Calculations on In3 Ir2 Y1 Zr2 (Amm2, orthorhombic) with DFT-r2SCAN yield a DOS at E_F with SOC of 0.54 per eV per atom.
With DFT-r2SCAN, we obtain for Cu1 Sb1 Se1 (Pnma, orthorhombic) a DOS at E_F with SOC of 0.03 per eV per atom.